DFT results

IrLa4O7 (space group C2/m, no. 12) by HSE12s => electronic DOS in a window of about ±0.4 eV centered on the Fermi energy 0.121 states/eV per atom
Ti4WGe3 (space group I4/mcm), (101) surface, 6.8 Å film by r²SCAN => average nearest-neighbor distance ⟨dNN⟩ 2.592 Å, film thickness (nucleus to nucleus) 5.647 Å, minimum interatomic distance 2.547 Å